BTO (BaTiO$_{3}$) (space group #15), (110) slab, 15.1 Å film by r2SCAN+D3(BJ)-ATM → γ$_{surf}$ 0.59 J/m^2
ordered InP$_{0.25}$Sb$_{0.75}$ (space group #160), neutral Sb vacancy (VSb) (site 2 of 3), 32-atom cell, from the pure elements by r2SCAN+SOC (remark: doubtful: it includes the strain energy of another functional's geometry) → formation energy E$_{f}$ 2.42 eV
VIr3In2 (space group P4/mmm) by vdW-DF-cx (remark: doubtful: it includes the strain energy of another functional's geometry) → E$_{form}$ -0.19 eV per atom
Co2TeO3Cl2 (space group P21/m) by r2SCAN+rVV10 → average volume per atom 16.3 Å3/atom
YZn2Ga2 (space group P4/nmm) by PBEsol → second-order elastic constant C$_{33}$ 133.5 GPa, second-order elastic constant C$_{44}$ 51.60 GPa, Hill-averaged Poisson ratio 0.292, longitudinal sound speed in the polycrystalline material 4.598 km/s, polycrystalline shear wave velocity 2.491 km/s, Debye temperature from elastic constants 318.6 K
InGa$_{6}$As$_{7}$ (space group #160), neutral Ga vacancy (VGa) (site 1 of 6), 42-atom cell, from the pure elements by r2SCAN → formation energy E$_{f}$ 3.62 eV
ordered ScTe$_{0.5}$Se$_{0.5}$ (space group #187) by r2SCAN → cell parameter a 3.956 Å, unit-cell edge length c 6.816 Å
Ge$_{3}$As$_{2}$P (space group #12) by HSE06+D3(BJ) (remark: doubtful: it includes the strain energy of another functional's geometry) → E$_{form}$ -0.02 eV per atom